Computed values

Crystal  Symmetry  Functional  Remark  Result
trigonal Ba$_{3}$CaRu$_{2}$O$_{9}$ (barium calcium ruthenium oxide)  P$\bar{3}$m1, trigonal  r²SCAN  -  per cent change in a-axis length for a unit-cell volume change of 1 per cent 0.31; % change in c per 1% change in cell volume 0.38
cubic Pd$_{5}$Cu$_{5}$B$_{2}$ (palladium copper boride)  F$\bar{4}$3m, cubic  r²SCAN  without LO-TO splitting  maximum zone-center phonon frequency (no LO-TO splitting) 568 cm-1